formula, symmetry, theory, result
MgIr₂Al₂, I4/mmm, r2SCAN+rVV10, "integrated solar absorptance A_sol of an optically flat surface 49 %; plasma frequency anisotropy ωp,mid/ωp,max along the principal axes 1; volume-normalized absorption cross-section of a small spherical particle in water, averaged over λ = 400–700 nm 12.8 μm² per μm³"
NiAs-type vanadium monophosphide, -, r2SCAN+rVV10, "integrated solar absorptance A_sol of an optically flat surface 47 %; localized surface plasmon resonance quality factor −ε1/ε2 at 1064 nm 0.00; reflectance at 1064 nm 57 %; T_vis (daylight, 10 nm thick film) 27 %; difference in %R between polarizations (λ = 1064 nm) 10 points; plasma frequency anisotropy ωp,mid/ωp,max along the principal axes 0.73"
Ti3N3IF2, Pmmm, DFT-r2SCAN, "integrated solar absorptance A_sol of an optically flat surface 57 %; localized surface plasmon resonance quality factor −ε1/ε2 at 633 nm 0.00; reflectance at 633 nm 38 %; T_vis (daylight, 10 nm thick film) 69 %"
Th3AlC, Pm-3m, DFT-r2SCAN, "integrated solar absorptance A_sol of an optically flat surface 37 %; localized surface plasmon resonance quality factor −ε1/ε2 at 633 nm 0.43; reflectance at 633 nm 65 %; T_vis (daylight, 10 nm thick film) 23 %"
Ca₂TlIn₃, P3m1, DFT-r2SCAN, "integrated solar absorptance A_sol of an optically flat surface 39 %; localized surface plasmon resonance quality factor −ε1/ε2 at 250 nm 1.09; reflectance at 250 nm 58 %; T_vis (daylight, 10 nm thick film) 11 %"
PtCu₄Al₂, I4/mmm, DFT-r2SCAN, "integrated solar absorptance A_sol of an optically flat surface 26 %; localized surface plasmon resonance quality factor −ε1/ε2 at 800 nm 1.67; reflectance at 800 nm 82 %; T_vis (daylight, 10 nm thick film) 42 %; difference in %R between polarizations (λ = 800 nm) 1 points; plasma frequency anisotropy ωp,mid/ωp,max along the principal axes 1"
B2 YAu, -, DFT-r2SCAN, "integrated solar absorptance A_sol of an optically flat surface 38 %; localized surface plasmon resonance quality factor −ε1/ε2 at 633 nm 0.52; reflectance at 633 nm 48 %; T_vis (daylight, 10 nm thick film) 53 %; difference in %R between polarizations (λ = 633 nm) 0 points; plasma frequency anisotropy ωp,mid/ωp,max along the principal axes 1"
LiRhAl₂, Fm-3m, DFT-r2SCAN, "integrated solar absorptance A_sol of an optically flat surface 29 %; localized surface plasmon resonance quality factor −ε1/ε2 at 633 nm 2.08; reflectance at 633 nm 75 %; T_vis (daylight, 10 nm thick film) 61 %; difference in %R between polarizations (λ = 633 nm) 0 points; plasma frequency anisotropy ωp,mid/ωp,max along the principal axes 1"
eta-Ti₃N₂, -, r2SCAN+rVV10, integrated solar absorptance A_sol of an optically flat surface 41 %; localized surface plasmon resonance quality factor −ε1/ε2 at 633 nm 0.10; reflectance at 633 nm 57 %
TlBa₂TeO₆, R-3, DFT-r2SCAN, "integrated solar absorptance A_sol of an optically flat surface 80 %; T_vis (daylight, 200 nm thick film) 30 %"
CaMgCd, Pnma, DFT-r2SCAN, "integrated solar absorptance A_sol of an optically flat surface 23 %; localized surface plasmon resonance quality factor −ε1/ε2 at 350 nm 1.22; reflectance at 350 nm 59 %; T_vis (daylight, 10 nm thick film) 40 %; difference in %R between polarizations (λ = 350 nm) 17 points; plasma frequency anisotropy ωp,mid/ωp,max along the principal axes 0.76"
LiMgCdIn, Pmn2₁, DFT-r2SCAN, "integrated solar absorptance A_sol of an optically flat surface 24 %; localized surface plasmon resonance quality factor −ε1/ε2 at 250 nm 2.64; reflectance at 250 nm 77 %; T_vis (daylight, 10 nm thick film) 17 %; difference in %R between polarizations (λ = 250 nm) 0 points; plasma frequency anisotropy ωp,mid/ωp,max along the principal axes 0.89"
gamma titanium monoaluminide, -, DFT-r2SCAN, "integrated solar absorptance A_sol of an optically flat surface 43 %; localized surface plasmon resonance quality factor −ε1/ε2 at 633 nm 0.00; reflectance at 633 nm 51 %; T_vis (daylight, 10 nm thick film) 26 %; difference in %R between polarizations (λ = 633 nm) 1 points; plasma frequency anisotropy ωp,mid/ωp,max along the principal axes 1"
ScPtSn, F-43m, DFT-r2SCAN, "integrated solar absorptance A_sol of an optically flat surface 55 %; localized surface plasmon resonance quality factor −ε1/ε2 at 633 nm 0.00; reflectance at 633 nm 29 %; T_vis (daylight, 10 nm thick film) 37 %"
PdGa₂, Fm-3m, DFT-r2SCAN, "integrated solar absorptance A_sol of an optically flat surface 22 %; localized surface plasmon resonance quality factor −ε1/ε2 at 633 nm 1.81; reflectance at 633 nm 79 %; T_vis (daylight, 10 nm thick film) 41 %; difference in %R between polarizations (λ = 633 nm) 0 points; plasma frequency anisotropy ωp,mid/ωp,max along the principal axes 1"